Calculated properties

monoclinic TaNbReS6 (No. 8) by r2SCAN+D3(BJ) => mean atomic volume 19.2 Å^3/atom